Simulation summary

| formula | space group | system | functional | remark | result |
|---|---|---|---|---|---|
| TlNbOF4 | C2 | - | HSE06 | doubtful | hole effective mass (harmonic mean over directions) 1.504 m_e |
| C1 Cl2 Lu2 | R3̄m | - | rev-vdW-DF2 | doubtful | hole effective mass (harmonic mean over directions) 0.921 m_e |
| Ba2 Ca1 O12 Sr1 Ti4 | I4mm | - | r2SCAN+rVV10 | doubtful | hole effective mass (harmonic mean over directions) 1.282 m_e |
| Br1 Cs1 I1 | Cm | - | r²SCAN | doubtful | hole effective mass (harmonic mean over directions) 0.887 m_e |
| Cd1 Pb2 S3 | Imm2 | - | r2SCAN+rVV10 | - | hole effective mass (harmonic mean over directions) 0.564 m_e |
| Ag2InGaSeTe3 | P1 | - | r²SCAN | - | hole effective mass (harmonic mean over directions) 0.177 m_e; modulus of rigidity (Hill average) 15.84 GPa; E_VRH 42.62 GPa; Ag₂Ga₂SeTe₃–Ag₂In₂SeTe₃ mixing energy (C2 endmembers as reference) 1.306 meV atom⁻¹; Poisson's ratio (Voigt–Reuss–Hill average) 0.346; longitudinal sound speed in the polycrystalline material 3.400 km s⁻¹ |
| Ga1 In1 Se2 | Imm2 | - | r2SCAN+D3(BJ) | - | hole effective mass (harmonic mean over directions) 0.261 m_e |
| Cd1 Pb2 S2 Se1 | P1 | - | r2SCAN+rVV10 | - | hole effective mass (harmonic mean over directions) 0.475 m_e |
| Ba1 Bi2 Li2 Sr1 Te6 | Pm | - | PBEsol | - | hole effective mass (harmonic mean over directions) 0.619 m_e; BaLiBiTe₃–SrLiBiTe₃ mixing energy (P21/m endmembers as reference) 2.284 meV atom⁻¹ |
| As2 Ba8 Hg1 P6 Zn3 | P1 | - | PBEsol | doubtful: the gap is so narrow that the bands may be inverted | hole effective mass (harmonic mean over directions) 0.244 m_e |
| SrSn2O3 | Cmcm | - | AM05 | - | hole effective mass (harmonic mean over directions) 0.224 m_e |
| Cd5 S2 Se1 Te2 | Cm | - | TPSS | - | hole effective mass (harmonic mean over directions) 0.439 m_e |
| Al2 Sr1 Te4 | P4/nbm | - | r²SCAN | - | hole effective mass (harmonic mean over directions) 0.570 m_e |
| Cd6 S1 Se4 Te1 | C222 | - | GLLB-SC | - | hole effective mass (harmonic mean over directions) 0.284 m_e |
| F6 In1 Rh1 | C2/m | two-dimensional (2D) nanosheet, 1L | HSE12 | doubtful | hole effective mass (harmonic mean over directions) 4.539 m_e |
| Cs4MgAsP | R3m | - | r²SCAN | - | hole effective mass (harmonic mean over directions) 1.646 m_e; modulus of rigidity (Hill average) 4.88 GPa; E_VRH 12.95 GPa; Cs₄MgAs₂–Cs₄MgP₂ mixing energy (R3̄m endmembers as reference) 0.635 meV atom⁻¹; Poisson's ratio (Voigt–Reuss–Hill average) 0.326; longitudinal sound speed in the polycrystalline material 2.398 km s⁻¹ |
| MgZnGa4Se6Te2 | C2 | - | HSE12 | - | hole effective mass (harmonic mean over directions) 0.393 m_e |
| S1 Se2 Sr3 | P3̄m1 | - | PBEsol | - | hole effective mass (harmonic mean over directions) 0.463 m_e; modulus of rigidity (Hill average) 30.86 GPa; E_VRH 76.20 GPa; elastic constant C11 86.52 GPa; elastic constant C12 24.48 GPa |
| Cs2PdH2 | Pnnm | - | r2SCAN+SOC | - | hole effective mass (harmonic mean over directions) 1.930 m_e |
| Ca2SnTe3 | Immm | - | r2SCAN+rVV10+SOC | - | hole effective mass (harmonic mean over directions) 0.302 m_e |
| Cd1 Pb4 S3 Se2 | I4mm | - | TPSS | - | hole effective mass (harmonic mean over directions) 0.241 m_e |
| Br6 Pt1 Ra1 | R3̄m | - | r²SCAN | - | hole effective mass (harmonic mean over directions) 1.313 m_e |
| Mg2 S2 Se1 Zn1 | Cmc2₁ | - | r2SCAN+D4 | - | hole effective mass (harmonic mean over directions) 0.665 m_e |
| At1 O1 Tl3 | P6₃/mmc | - | EV93 | - | hole effective mass (harmonic mean over directions) 0.455 m_e |
| Cd6 Hg1 Mg1 S4 Se4 | Pm | - | PBEsol | - | hole effective mass (harmonic mean over directions) 0.241 m_e; HgCd₃S₂Se₂–MgCd₃S₂Se₂ mixing energy (R3m endmembers as reference) 0.412 meV atom⁻¹ |
| Al2 As1 In1 Sb2 | Imm2 | - | PBEsol | - | hole effective mass (harmonic mean over directions) 0.130 m_e; modulus of rigidity (Hill average) 28.77 GPa; E_VRH 73.57 GPa; Poisson's ratio (Voigt–Reuss–Hill average) 0.279; theoretical Vickers hardness (H_v, empirical model) 4.344 GPa |
| Br4 Mg1 Pb1 | P2/m | two-dimensional (2D) nanosheet, 1L | LDA | - | hole effective mass (harmonic mean over directions) 0.950 m_e |
| Al2 Ba1 O8 Ti2 | P3̄ | - | r²SCAN | doubtful | hole effective mass (harmonic mean over directions) 3.789 m_e |
| S10 Sn2 Ti2 Zr1 | C2/m | - | r2SCAN+rVV10 | - | hole effective mass (harmonic mean over directions) 0.907 m_e |
| Ga5AlP2As4 | Cm | - | r²SCAN | - | hole effective mass (harmonic mean over directions) 0.203 m_e |
| S3 Sb1 Sc1 | P2₁/m | two-dimensional (2D) nanosheet, 1L | rev-vdW-DF2 | - | hole effective mass (harmonic mean over directions) 0.757 m_e |
| S1 Se1 Zr1 | P2/m | - | r2SCAN+rVV10 | - | hole effective mass (harmonic mean over directions) 0.640 m_e |